First-principles data

r²SCAN+rVV10 predicts that caesium peroxide in Immm, No. 71 has a √⟨u_a²⟩ of Cs at 298 K of 0.150 Å, an rms displacement of Cs along the b axis at 298 K of 0.154 Å, a √⟨u_c²⟩ of Cs at 298 K of 0.149 Å, a √⟨u_a²⟩ of O at 298 K of 0.147 Å, an rms displacement of O along the b axis at 298 K of 0.145 Å and a √⟨u_c²⟩ of O at 298 K of 0.183 Å.
r²SCAN+U+rVV10 gives Rb3CrCl6 in R-3c, No. 167 a √⟨u_c²⟩ of Rb at 298 K of 0.177 Å, a root mean square atomic displacement (Rb, ⊥ c, 298 K) of 0.153 Å, a √⟨u_c²⟩ of Cr at 298 K of 0.134 Å, a root mean square atomic displacement (Cr, ⊥ c, 298 K) of 0.115 Å, a √⟨u_c²⟩ of Cl at 298 K of 0.163 Å and a root mean square atomic displacement (Cl, ⊥ c, 298 K) of 0.145 Å.